Computed values

* bare tungsten(110), dicarbonyl(methylcyclopentadienyl)(nitrosyl)molybdenum adsorbed on a full inhibitor layer of (dimethylamino)trimethylsilane (bound by SiMe3(NMe2) → SiC5H14N* + ½ H2; 2.0 per nm²), less one molecule per cell,, supercell area of 1.48 nm²: transition-state theory on optB88-vdW//r2SCAN+rVV10 (remark: not checked against measurements; with estimated vibrations) E$_a$(molecular desorption, 250 °C) in the Arrhenius rate law 5.56 eV, log10[k$_{des}$,mol (s⁻¹)] at 150 °C -44.1, log10[k$_{des}$,mol (s⁻¹)] at 250 °C -31.4, log10[k$_{des}$,mol (s⁻¹)] at 350 °C -22.9
* the gas-phase dissociative ionization e⁻ + SF3Br → SF2Br⁺ + F + 2 e⁻: CCSD(T)//ωB97X-D3(BJ) (remark: not checked against measurements) 0 K thermochemical limit for the reaction 11.69 eV
* adsorbed AlHI on Al-terminated θ-CuAl$_2$(001): rev-vdW-DF2 d$_{min}$(Al–Cu), adsorbate Al to surface Cu 2.57 angstrom, shortest Al_ads–Al_surf distance 2.61 angstrom, d$_{min}$(H–Al), adsorbate H to surface Al 1.75 angstrom, d$_{min}$(I–Al), adsorbate I to surface Al 2.82 angstrom, Al–H bond length in the adsorbate 1.78 angstrom, Al–I bond length in the adsorbate 2.77 angstrom
* the aqueous cleavage of the Si-O bond of Si(OH)3-OSiH3 (a cluster model of SiO2) by HF, 4 further explicit waters, etchant at 1 mol/L, associative path: PBE0-D3(BJ)/SMD//B3LYP-D4 (remark: this method missed its lab check; in ωB97M-V/SMD it lies below a neighboring minimum, so is no barrier from that side) free energy of the hydrogen-transfer transition state TS2 with respect to the isolated reactants at 25 °C 43.5 kJ mol⁻¹, free energy at 25 °C of the third activated complex (cleavage of the Si-O bond) with the separated reactants taken as zero 45.9 kJ mol⁻¹
* c-silicon, point defect Fe$_\text{i}$, 1 × 10^20 defects per cm^3, each with charge +1 and 3 unpaired electrons, no phonon scattering by free carriers: r2SCAN + T-matrix and Boltzmann transport (remark: this method missed its lab check on dopants that give free carriers; leaves out scattering by the defect's spin or reorientation; rough, as its electronic state depends on the k-points) mean phonon-defect scattering rate at 1 THz (force-constant perturbation only) 0.012 ns⁻¹, mean phonon-defect scattering rate at 1.5 THz (force-constant perturbation only) 0.073 ns⁻¹, mean phonon-defect scattering rate at 2 THz (force-constant perturbation only) 0.30 ns⁻¹, mean phonon-defect scattering rate at 3 THz (force-constant perturbation only) 15 ns⁻¹, mean phonon-defect scattering rate at 4 THz (force-constant perturbation only) 70 ns⁻¹, mean phonon-defect scattering rate at 6 THz (force-constant perturbation only) 43 ns⁻¹
* gaseous tris(methylcyclopentadienyl)yttrium (Y(MeCp)3), C atom (bonded to 3 C and Y; one of 3 alike), free gas-phase molecule: PBEsol ΔSCF on r2SCAN+rVV10 geometries (remark: its lab check passed, but lacked some of these elements) carbon 1s ionisation energy referred to the vacuum level and calibrated against one measured line 289.87 eV, C 1s core-level shift with respect to C bound to 4 H atoms in gaseous CH$_4$ -0.97 eV
* TaN (tantalum nitride) in P$\bar{6}$m2, freestanding nanowire (growth direction [10$\bar{1}$0], diameter 0.73 nm), 20 atoms per unit cell, composition Ta$_{10}$N$_{10}$: PBEsol on rescaled r2SCAN geometries max. site magnetic moment 0.30 Bohr magnetons, minimum local magnetic moment (negative if antiparallel to the largest) -0.03 Bohr magnetons, summed site magnetic moments Σm_i per 20-atom cell 0.95 Bohr magnetons
* single Ru adatom on the Cu_0.75Pd_0.25 top layer of Cu(111): PBEsol (remark: not checked against measurements; the added element's arrangement is assumed) activation energy for adatom hopping along the easiest direction 0.248 eV
* reaction Ru(C2H5)Cp(CO)2* → Ru(C2H5)Cp(CO)* + CO* on Ru(10-11): optB88-vdW//rev-vdW-DF2 (remark: the same calculation in rev-vdW-DF2 missed its lab check; the saddle is mainly another motion than the bond's breaking) activation energy from the adsorbed reactant 0.13 eV, apparent activation energy relative to the gas-phase reactant -3.04 eV
* α-cristobalite SiO$_2$(101) with an F coverage of 4.9 nm⁻², ligand transfer F* + In(CH3)3 → CH3* + InF(CH3)2, which hands CH3 to a top Si atom (originally bonded to 3 O and 1 F), cell area 1.63 nm²: HSE06-D3(BJ)//r2SCAN+rVV10 (remark: r2SCAN+rVV10 missed its lab check on barriers) intrinsic activation energy (relative to the adsorbed reactant) 0.92 eV, energy of the transition state relative to the isolated reactants 0.43 eV, reverse activation energy from the adsorbed products 1.11 eV, effective barrier including desorption, defined as the largest rise from any state to a later state 0.92 eV
* TiCl$_4$ on an isolated monolayer of MoS$_2$, non-dissociative adsorption, θ = 0.72 nm⁻²: RPA+rSE@PBEsol//r2SCAN+rVV10 (remark: not checked against measurements) adsorption energy, negative when adsorption is favourable -0.45 eV
* amorphous Ga2O3, O atom (bonded to 4 Ga at 1.84 to 2.15 Å), defect-free, quenched sample 1: r2SCAN (remark: such values missed their lab check; a learned potential made the glass; the sign means little, as η is near 1) ¹⁷O NMR quadrupolar coupling parameter C_Q 2.64 MHz, EFG tensor asymmetry 0.98
* Si0.5Ge0.5(100), with OH on each dimer's Si and H on its Ge, on alternate sides of the row, etch step (*Ge)(*GeH)(*Si)Si(OH) + HCl(g) → (*Ge)(*GeH)SiCl(OH) + *SiH (HCl breaking the Si-Si back bond), at the Si that starts bonded to O at 1.66, Si at 2.36, Ge at 2.40 and Ge at 2.47 Å, whose 2.36 Å bond breaks, 1.22 nm² cell: r2SCAN+rVV10 (remark: not checked against measurements; one random arrangement of the alloy) adsorption energy E$_{ads}$ before reaction (negative = exothermic) -0.49 eV, reaction energy from separated reactants to product -0.65 eV
* clean GaN(0001)-(2×2) with Ga adatoms, reaction SiH4(g) → SiH3* + H* (dissociative adsorption; SiH3 goes to the Ga adatom and H to the Ga rest atom) at an adatom and the nearest rest atom (bare Ga and bare Ga), surface supercell of 1.05 nm²: HSE06-D3(BJ)//r2SCAN+rVV10 (remark: not checked against measurements) E$_{ads}$ before reaction (negative = bound) -0.66 eV, reaction energy at the most stable site found, from separated reactants to product -1.70 eV
* amorphous In-Ga mixed oxide with a molar In-to-Ga ratio of 3:1, In atom (bonded to 5 O at 2.09 to 2.20 Å), quenched, defect-free, sample ID 3: LAK on r2SCAN geometries (remark: such values missed their lab check, which had only other elements; a learned potential made the glass; the sign means little, as η is near 1) ¹¹⁵In NMR quadrupolar coupling parameter C_Q 102 MHz
* Σ33 [11$\bar{2}$](714) symmetrical tilt grain boundary in face-centered cubic rhodium: RPBE (remark: not checked against measurements; the work of separation may be too high; may not be converged) work of separation per unit area 3.12 J m-2